Calculated properties

| Crystal | Space group | Case | Method | Remark | Result | experiment |
|---|---|---|---|---|---|---|
| Na1 Se4 Ti1 | P2₁/c | - | r²SCAN | - | net spin moment 0.0 μB/atom | - |
| ordered Cu₂Se₀.₃₇₅S₀.₆₂₅ | P2 | pair: S Se | PET-MAD, in a cluster expansion on structures that the potential relaxed and DFT didn't | - | antisite concentration at 1000 K from a cluster expansion fitted to a machine-learned potential 62.4 %; E_ord (MLIP-CE) 0.0 meV/atom | - |
| LiSc2Zr3Pt4AuPb2Sn3 | I-4m2 | - | HSE06 with spin-orbit coupling | - | minimum direct gap minus fundamental gap from HSE06 with spin-orbit coupling 0.00 eV; spin–orbit lowering of the HSE06 gap E_g 0.14 eV | - |
| Ge4 Mg1 Ni7 O16 | R-3m | - | HSE | - | E_f -1.7 eV atom⁻¹ | - |
| Mg2 O4 Zr1 | P4₁22 | - | r²SCAN | - | D_calc 4.10 g cm⁻³; ΔE vs. competing phases 63 meV/atom; cohesive energy of the solid 6.16 eV atom⁻¹ | - |
| Al2 As4 Ge1 Zn1 | Cmc2₁ | start: r²SCAN | GW (G0W0 from r²SCAN) | - | calculated bandgap 1.0 eV | - |
| In1 Os2 Ta1 | Fm-3m | - | r²SCAN | - | atomic volume 16 Å^3/atom | - |
| KC3ON4H | C2/c | - | PBE0 | - | net spin moment 0.0 μB/atom | - |
| Ca3 O8 V2 | R-3m | - | r²SCAN+rVV10 | - | D_calc 3.55 g cm⁻³; ΔE vs. competing phases -9 meV/atom; cohesive energy of the solid 6.15 eV atom⁻¹ | Ca3 O8 V2 (II, trigonal, R3c): density 3.172 g/cm³ |
| La6(NH2)2As5 | C2/m | (001) surface | rev-vdW-DF2 | - | work function φ 2.2 eV | - |
| HfCl2 | P63/mmc | - | r²SCAN+rVV10 | - | compression modulus 43 GPa | - |
| PrCo2Ga | Pmma | - | r²SCAN | - | E_f -0.3 eV atom⁻¹ | - |
| Co1 Ni1 Sn3 | P-3m1 | - | r²SCAN | - | D_calc 8.50 g cm⁻³; ΔE vs. competing phases 71 meV/atom; cohesive energy of the solid 3.81 eV atom⁻¹; DOS at the Fermi level 0.45 per eV per atom | - |
| Pb16HgZr15O48 | R3 | - | HSE | - | calculated bandgap 2.4 eV | - |
| Ga10 Mg1 Ti3 Zn2 | P4/mmm | - | r²SCAN | - | E_f -0.3 eV atom⁻¹ | - |
| Mo2B9P13 | R3m | - | r²SCAN | - | E_f -0.5 eV atom⁻¹ | - |
| PbBiVO5 | P-1 | - | r²SCAN | - | net spin moment 0.0 μB/atom | - |
| Zr2BN | R-3m | (0001) surface | r²SCAN | - | work function φ 4.6 eV | - |
| CsSc4FeIrTe2 | P4/mmm | - | GGA-PBEsol | - | E_f -0.9 eV atom⁻¹ | - |
| O7 Re2 | P-1 | - | r²SCAN | - | E_f -1.6 eV atom⁻¹ | O7 Re2 (P212121): formation enthalpy -297.5 kcal/mol (298 K) |
| Cd1 Ge1 N2 | I-42d | - | r²SCAN+rVV10 | - | E_f -0.1 eV atom⁻¹ | - |
| Ga1 O8 V3 | Cm | - | r²SCAN+U+rVV10 | - | shear modulus of elasticity 65 GPa; Young's modulus of elasticity 171 GPa | - |
| chalcopyrite CuBS₂ | - | - | r²SCAN+rVV10 | - | atomic volume 14 Å^3/atom | - |
| C1 O7 Ta2 | P2/m | - | r²SCAN | - | calculated bandgap 3.0 eV | - |
| C1 Ca1 Ga2 Mn2 | P4/mmm | - | r²SCAN | - | compression modulus 101 GPa | - |
| B1 Cs1 P4 Si3 | Pbcm | - | vdW-DF-cx | - | E_f -0.3 eV atom⁻¹ | - |
| Li1 N3 Zr2 | P3₁12 | - | r²SCAN | - | E_b (hydrogenic donor) 0.6 meV; orbit radius of a donor electron in the hydrogenic model 114.3 Å; static relative permittivity ε_r screening a point charge 106.1 | - |
| clinopyroxene MgGeO₃(1 1 0) surface | - | - | HSE06, as a correction to r²SCAN+rVV10 | about 0.3 eV less on a face of like energy | ionisation potential at the HSE06 level 8.15 eV; HSE06 electron affinity 3.60 eV | - |
| Li1 O3 V1 | Pnma | - | r²SCAN | - | atomic volume 12 Å^3/atom | - |
| brookite TiO₂ | Pbca | - | r²SCAN+U | - | compression modulus 217 GPa | TiO2 (phase not stated): bulk modulus 214 GPa |
| C1 Mo1 W1(2 1 0) surface | P2₁/c | - | r²SCAN | - | work function φ 3.9 eV | - |
| Ca3 F11 Ta1 | P-1 | - | HSE | - | calculated minimum direct energy gap 7.10 eV | - |